Computed values

Crystal  Case  Functional  Remark  ΔE_B(F 1s) vs. F bonded to C in gas-phase Hhfac, mean of 6 alike atoms [eV]  Initial-state part of the F 1s shift (relative to F bonded to C in gaseous Hhfac, a mean over 6 such atoms) [eV]  Final-state (screening) part of the F 1s shift (relative to F bonded to C in gaseous Hhfac, a mean over 6 such atoms) [eV]
monoclinic HfO2 (-111) surface after fluorination (18.3 × 10¹⁴ F atoms/cm²)  F atom (bonded to C; one of 6 alike) of intact adsorbed hexafluoroacetylacetone (enol), adsorbate coverage of 0.76 per nm²  r²SCAN ΔSCF on r²SCAN+rVV10 geometries  not checked against measurements; the surface is metastable, as it has a lower form; a bond of the surface opens  -0.10  0.70  -0.80